{"formula": "SrCu2O2", "sg": "I41/amd", "case": "hydrogen interstitial (H_{i}), growth conditions most conducive to defect formation", "xc": "r2SCAN with HSE06 band edges", "defect formation energy at mid-gap [eV]": 2.05}
{"formula": "PbCl2-type EuCl2", "case": "(100)-oriented surface, outermost layer Cl, subsurface Cl and 2 Eu", "xc": "r2SCAN+rVV10", "scalar surface stress ½ Tr f (positive if tensile) [N/m]": 1.2}